Tl2Ba2Te3 [I213] was studied in r²SCAN+rVV10, where its density equals 6.39 g/cm³, its energy above competing phases equals 91 meV/atom and its cohesive energy equals 3.65 eV/atom. Within r2SCAN meta-GGA, LaCuO₃ [#204] (remark: the crystal is unstable) is found to have an energy to give off O2 of 1.35 eV per molecule. PtTi11O24 [Cm] was studied in r2SCAN meta-GGA, where its volume equals 12.0 Å³/atom. Within r2SCAN meta-GGA, Sr₄La₃Ge₁₃ [#63] is found to have a volume of 25.2 Å³/atom.